DFT results

Within DFT-r2SCAN, hexagonal KBC in P6₃/mmc is found to have a m_h* (harmonic average over directions) of 0.530 m0. hexagonal KCaP in P-62m was studied in DFT-PBEsol, where its m_h* (harmonic average over directions) equals 0.704 m0. Within PBEsol+U+D3(BJ), Zn2BiSbO6 in R-3 is found to have a m_h* (harmonic average over directions) of 1.199 m0, an arithmetic mean of the Voigt and Reuss shear moduli of 55.53 GPa, a VRH Young's modulus of 147.8 GPa, an elastic tensor component C11 of 260.8 GPa and an elastic tensor component C12 of 122.6 GPa. Within DFT-r2SCAN, rhombohedral ordered In₀.₂₅Al₀.₇₅Sb₀.₇₅As₀.₂₅ in R3m (remark: doubtful: the gap is so narrow that the bands may be inverted) is found to have a m_h* (harmonic average over directions) of 0.156 m0. rhombohedral Ba₃In₄O₉ in R32 was studied in DFT-r2SCAN (remark: doubtful), where its m_h* (harmonic average over directions) equals 1.602 m0. Within r2SCAN+D3(BJ)-ATM, trigonal CaSnWO₆ in P312 (remark: doubtful) is found to have a m_h* (harmonic average over directions) of 3.871 m0. monoclinic ordered LuCuSTe₀.₅Se₀.₅ in Cm was studied in GAM, where its m_h* (harmonic average over directions) equals 0.379 m0. Within r2SCAN+D4, tetragonal AuGaS₂ in I-42d is found to have a m_h* (harmonic average over directions) of 0.222 m0. InHgF3 in Pm-3m was studied in TASK (remark: doubtful), where its m_h* (harmonic average over directions) equals 0.598 m0. CdSnO3 in R-3c was studied in optB86b-vdW, where its m_h* (harmonic average over directions) equals 2.078 m0. Sc2InAlN4 in Cmmm was studied in DFT-r2SCAN, where its m_h* (harmonic average over directions) equals 0.348 m0, its arithmetic mean of the Voigt and Reuss shear moduli equals 149.3 GPa, its VRH Young's modulus equals 363.2 GPa, its ν_H equals 0.217 and its longitudinal wave velocity of the polycrystalline aggregate equals 8.718 km s⁻¹. rhombohedral ordered In₀.₈Al₀.₂As in R3m was studied in OFR2 (remark: doubtful: the gap is so narrow that the bands may be inverted), where its m_h* (harmonic average over directions) equals 0.049 m0. monoclinic ordered Cd₀.₅Zn₀.₅S₀.₇₅Se₀.₂₅ in Pm was studied in r2SCAN+D4, where its m_h* (harmonic average over directions) equals 0.409 m0. NaBaAs in P4/nmm was studied in DFT-PBEsol, where its m_h* (harmonic average over directions) equals 0.272 m0, its arithmetic mean of the Voigt and Reuss shear moduli equals 19.14 GPa, its VRH Young's modulus equals 47.96 GPa, its elastic tensor component C11 equals 64.49 GPa and its elastic tensor component C12 equals 14.55 GPa. tetragonal Cs₃TlCl₄ in I4/mmm was studied in DFT-PBEsol, where its m_h* (harmonic average over directions) equals 0.809 m0, its arithmetic mean of the Voigt and Reuss shear moduli equals 6.85 GPa, its VRH Young's modulus equals 18.02 GPa, its elastic tensor component C11 equals 36.87 GPa, its elastic tensor component C12 equals 5.69 GPa and its elastic tensor component C13 equals 6.24 GPa. Within DFT (LDA), CsNa2InCl6 in R3 (remark: doubtful) is found to have a m_h* (harmonic average over directions) of 2.205 m0.